{"compound": "Ba4HfZr3S12", "space_group": "P-1", "method": "r²SCAN", "calculated band-gap energy [eV]": 1.4}
{"compound": "O5TiW (100) surface", "space_group": "Pmn21", "system": "7.6 Å film", "method": "WC", "valence band maximum below the vacuum level [eV]": 7.1}
{"compound": "ordered In0.6Al0.2Ga0.2As (010) surface", "space_group": "Cm", "system": "8.4 Å film", "method": "PET-OMat-S+D3(BJ) (machine-learned potential)", "surface energy γ [J m-2]": 0.7}
{"compound": "beta-Ga2O3 (100) surface", "system": "17.7 Å film", "method": "LDA", "mean nearest-neighbour (NN) spacing [Å]": 1.851, "film thickness t from the outermost nuclear positions [Å]": 15.89, "shortest interatomic distance d_min [Å]": 1.815}